A sheet of YSiTe3 (P-31m) (3-layer stack) was studied in rVV10, where its calculated lowest direct bandgap equals 0.869 eV.